Simulation summary

[PET-MAD-S 1.6 (machine-learned potential)] tetragonal LaPdSn2Si in I4mm (remark: without LO-TO splitting): highest phonon wavenumber at q = 0 (without LO–TO splitting) = 340 cm^-1
[DFT-PBEsol] monoclinic Ag2Au2SnPbO4 in C2, +1% biaxial strain in the (001) plane (remark: doubtful): static k value = 15.7
[SCAN] cubic IrPtCuAl in F-43m: near-Fermi-level density of states (DOS, window half-width ≈ 0.2 eV) = 0.324 states/eV per atom, Fermi-surface average of v_F = 6.966 10⁵ m/s
[DFT-r2SCAN] tetragonal dimanganese boride (Mn2B) in I4/mcm, at 8 GPa (remark: without LO-TO splitting): highest phonon wavenumber at q = 0 (without LO–TO splitting) = 662 cm^-1